A Ta_Sn[0] center in S4SnTa (space group P2/m) (cell size N_atoms = 24) was studied in r2SCAN, where its electronic DOS in a window of about ±0.4 eV centered on the Fermi energy equals 0.293 states/eV per atom. Within PBEsol, O8TaTiV2 (space group Pm) is found to have an electronic DOS in a window of about ±0.4 eV centered on the Fermi energy of 0.348 states/eV per atom, a DOS spin polarization near EF of 92.52 % and a maximum local spin moment of 1.419 μB. Within PBE, a Ni_Ge[0] center (next to 4 Hf, 4 Ni and 1 Pd) in Ge2HfNi2Pd (space group P4mm) (cell size N_atoms = 24) is found to have an electronic DOS in a window of about ±0.4 eV centered on the Fermi energy of 0.777 states/eV per atom. Within RPBE, a neutral Te vacancy in CoTe2 (space group Pnnm) (24-atom cell) is found to have an electronic DOS in a window of about ±0.4 eV centered on the Fermi energy of 0.660 states/eV per atom. Within PBEsol, an Al_In center in L21 Au2InLu (1 in every 8 substituted) is found to have an electronic DOS in a window of about ±0.4 eV centered on the Fermi energy of 0.362 states/eV per atom. Within rSCAN, NbW2SnS8 (space group P-6m2) is found to have an electronic DOS in a window of about ±0.4 eV centered on the Fermi energy of 0.220 states/eV per atom. Within LDA, a Fe_Ni center in NiSi2 (space group Fm-3m) (1 in every 16 substituted) (remark: doubtful) is found to have an electronic DOS in a window of about ±0.4 eV centered on the Fermi energy of 0.294 states/eV per atom. A H_O center (next to 2 Fe) in Ba2FeO6Ta (space group P4/mmm) (with 16.7% hydrogen) was studied in WC, where its electronic DOS in a window of about ±0.4 eV centered on the Fermi energy equals 0.286 states/eV per atom and its DOS spin polarization near EF equals -68.85 %. Within PBE, Au substituting for Pt in HfPtSi2 (space group Pmc21) (under -1.2% of biaxial strain in the (010) plane (on the ordered crystal's own axes), 25% Au) (remark: doubtful: the average over energy may be far from the value at the Fermi level itself, and can even change the other way) is found to have an electronic DOS in a window of about ±0.4 eV centered on the Fermi energy of 0.471 states/eV per atom. A neutral Al-on-Ni antisite (9-fold site) in YNiAl (space group P-62m) (27-atom cell) was studied in LDA, where its electronic DOS in a window of about ±0.4 eV centered on the Fermi energy equals 0.684 states/eV per atom. Within LDA, a S_N center in CN2Ta6 (space group P-31m) (1 in every 6 substituted) is found to have an electronic DOS in a window of about ±0.4 eV centered on the Fermi energy of 0.365 states/eV per atom. Within PBEsol, Sn substituting for Pt in PtSSe (space group P3m1) (1 in 9) is found to have an electronic DOS in a window of about ±0.4 eV centered on the Fermi energy of 0.148 states/eV per atom. Within r2SCAN, a neutral Ti vacancy in TiTaSi4 (space group Amm2) (30-atom cell) is found to have an electronic DOS in a window of about ±0.4 eV centered on the Fermi energy of 0.299 states/eV per atom. A neutral C vacancy (site 1 of 2) in GeSi9C2 (space group P1) (24-atom cell) was studied in rev-vdW-DF2, where its electronic DOS in a window of about ±0.4 eV centered on the Fermi energy equals 0.147 states/eV per atom. Within PBE, NbSn2 (space group Fddd) is found to have an electronic DOS in a window of about ±0.4 eV centered on the Fermi energy of 0.517 states/eV per atom. Within r2SCAN, a Ga_Ge center (next to 5 Ge and 5 W) in GeSiW (space group Amm2) (1 in every 8 substituted) is found to have an electronic DOS in a window of about ±0.4 eV centered on the Fermi energy of 0.193 states/eV per atom. Within LAK, a V_Sb[0] center in AsSb (space group R3m) (cell size N_atoms = 32) is found to have an electronic DOS in a window of about ±0.4 eV centered on the Fermi energy of 0.258 states/eV per atom. A Ga_Zn center in β-BaP2Zn2 (with 10% gallium) was studied in PBEsol, where its electronic DOS in a window of about ±0.4 eV centered on the Fermi energy equals 0.128 states/eV per atom. V3AsP2 (space group Cmcm) was studied in WC, where its electronic DOS in a window of about ±0.4 eV centered on the Fermi energy equals 0.673 states/eV per atom. Within optB88-vdW, a neutral S vacancy (next to 3 Mo) in ZrMoS4 (space group P-6m2) (24-atom cell) (remark: doubtful) is found to have an electronic DOS in a window of about ±0.4 eV centered on the Fermi energy of 0.334 states/eV per atom. An In_Sb[0] center (site 2 of 7) in GaIn6Sb7 (space group R3m) (cell size N_atoms = 42) was studied in PBE, where its electronic DOS in a window of about ±0.4 eV centered on the Fermi energy equals 0.162 states/eV per atom. Within optB88-vdW, PdPtS2Te2 (space group Pm) is found to have an electronic DOS in a window of about ±0.4 eV centered on the Fermi energy of 0.352 states/eV per atom. Within r²SCAN+rVV10, NbTe4W (space group P-6m2) (remark: doubtful) is found to have an electronic DOS in a window of about ±0.4 eV centered on the Fermi energy of 0.441 states/eV per atom. A V_Sb[0] center in SbTeTh (space group P4/nmm) (cell size N_atoms = 24) was studied in r2SCAN, where its electronic DOS in a window of about ±0.4 eV centered on the Fermi energy equals 0.451 states/eV per atom. Within PBE, A15 Mo3Os (space group Pm-3n) is found to have an electronic DOS in a window of about ±0.4 eV centered on the Fermi energy of 0.936 states/eV per atom. In substituting for Ge (site 2 of 3) in SnGe5Si2 (space group Cm) (20% In) was studied in RPBE, where its electronic DOS in a window of about ±0.4 eV centered on the Fermi energy equals 0.323 states/eV per atom. GeNa6Se (space group P-6m2) was studied in PW91, where its electronic DOS in a window of about ±0.4 eV centered on the Fermi energy equals 0.280 states/eV per atom. A neutral S vacancy in TaSnS2 (space group P63/mmc) (32-atom cell) was studied in r2SCAN (remark: doubtful), where its electronic DOS in a window of about ±0.4 eV centered on the Fermi energy equals 0.243 states/eV per atom. Within rev-vdW-DF2, a Br_Se center (next to 2 Sn and 1 V) in Se4SnV (space group P2/m) (with 25% bromine) is found to have an electronic DOS in a window of about ±0.4 eV centered on the Fermi energy of 0.544 states/eV per atom. A Ti_Nb center in bcc Nb (1 in every 32 substituted) was studied in PBE, where its electronic DOS in a window of about ±0.4 eV centered on the Fermi energy equals 1.402 states/eV per atom. An Al_Si center (site 2 of 2) in C2MoSi (space group P3m1) (1 in every 8 substituted) was studied in revPBE, where its electronic DOS in a window of about ±0.4 eV centered on the Fermi energy equals 0.422 states/eV per atom. Mo3Ni2RuSi3 (space group P3m1) was studied in LDA, where its electronic DOS in a window of about ±0.4 eV centered on the Fermi energy equals 0.437 states/eV per atom.